With rev-vdW-DF2, we obtain for a bilayer of BiTeI (Te-Bi-I from the bottom) on BiTeI (I-Bi-Te from the bottom) midway between AcB CbA and AcB AcB stacking (sites lettered from the bottom, anions in capitals) (remark: not checked against measurements; sensitive to the choice of valence shells) an E_rel (reference: AcB CbA stacking) of 12.71 meV per unit cell and an interlayer separation measured between the facing planes of atoms of 3.256 Å.